Simulation summary

1. MgPuF5 (C2/c, no. 15): r²SCAN shifted to the HSE06 gap refractive index n along [010] at λ = 589 nm 1.46, refractive index (589 nm, 8° from c) 1.47, principal refractive index at 589 nm (axis close to the bc-plane normal) 1.48
2. LuTiO3 (Cc, no. 9): r²SCAN+U shifted to the HSE06 gap refractive index (589 nm, 14° from c) 2.32, principal refractive index at 589 nm (13° from a) 2.66, refractive index n along [010] at λ = 589 nm 2.95
3. Sr6InCr(BO3)6 (R-3, no. 148): r²SCAN+U shifted to the HSE06 gap ordinary-ray index of refraction at a wavelength of 589 nm 1.75, real part of the refractive index for E ∥ c at 589 nm 1.77
4. TlHg2InCl4 (P1, no. 1): r²SCAN+rVV10 shifted to the HSE06 gap refractive index n for 589 nm light polarised nearly perpendicular to (010) 2.36, principal refractive index at 589 nm (54° from a) 2.66, refractive index (589 nm, 27° from c) 2.93
5. Sr8P5Cl (I-4, no. 82): r²SCAN+rVV10 shifted to the HSE06 gap ordinary-ray index of refraction at a wavelength of 589 nm 3.01, real part of the refractive index for E ∥ c at 589 nm 3.14
6. ZnFe2(SeO3)4 (Pc, no. 7): r²SCAN+U shifted to the HSE06 gap refractive index (589 nm, 26° from c) 2.00, refractive index n along [010] at λ = 589 nm 2.01, principal refractive index at 589 nm (23° from a) 2.04
7. Tb2SiI2 (P-3m1, no. 164): r²SCAN+rVV10 shifted to the HSE06 gap ordinary-ray index of refraction at a wavelength of 589 nm 1.85, real part of the refractive index for E ∥ c at 589 nm 3.40
8. SrLaMnRuO6 (Pc, no. 7): r²SCAN+U shifted to the HSE06 gap refractive index (589 nm, 46° from c) 1.87, refractive index n along [010] at λ = 589 nm 1.96, principal refractive index at 589 nm (11° from a) 1.98
9. Cr2O3 (R-3, no. 148): r²SCAN+U shifted to the HSE06 gap ordinary-ray index of refraction at a wavelength of 589 nm 2.25, real part of the refractive index for E ∥ c at 589 nm 2.22 [experiment: Cr2O3 (corundum, R-3c): refractive index 2.5 (at 589 nm, along c); Cr2O3 (trigonal, R-3c): refractive index 2.5 (in the basal plane)]
10. BaNiReO6 (C2): r²SCAN+U shifted to the HSE06 gap refractive index (589 nm, 21° from c) 2.18, principal refractive index at 589 nm (23° from a) 2.46, refractive index n along [010] at λ = 589 nm 2.48
11. TlSr2MnO5 (P4/mmm): r²SCAN+U shifted to the HSE06 gap ordinary-ray index of refraction at a wavelength of 589 nm 2.38, real part of the refractive index for E ∥ c at 589 nm 2.78
12. BaCaFeF7 (P2/c): r²SCAN+U shifted to the HSE06 gap principal refractive index at 589 nm (26° from a) 1.54, refractive index n along [010] at λ = 589 nm 1.54, refractive index (589 nm, 12° from c) 1.56
13. Tl3PrY2Se6 (C2/m, no. 12): r²SCAN+rVV10 shifted to the HSE06 gap refractive index n along [010] at λ = 589 nm 2.95, real part of the refractive index for E ∥ a at 589 nm 2.95, refractive index along c* at a wavelength of 589 nm 3.05
14. K3Sm(BO3)2 (Pnma, no. 62): r²SCAN shifted to the HSE06 gap real part of the refractive index for E ∥ a at 589 nm 1.66, refractive index n along [010] at λ = 589 nm 1.64, real part of the refractive index for E ∥ c at 589 nm 1.67
15. C14H16N2S2 (P2_1/c, no. 14): r²SCAN+rVV10 shifted to the HSE06 gap principal refractive index at 589 nm (6° from a) 1.64, refractive index n along [010] at λ = 589 nm 1.84, refractive index approximately perpendicular to (001) at a wavelength of 589 nm 2.16
16. C7H6O4N3S2Cl (P1): r²SCAN+rVV10 shifted to the HSE06 gap principal refractive index at 589 nm (41° from a) 1.59, index of refraction at 40° to the b-axis for a wavelength of 589 nm 1.91, refractive index (589 nm, 44° from c) 2.06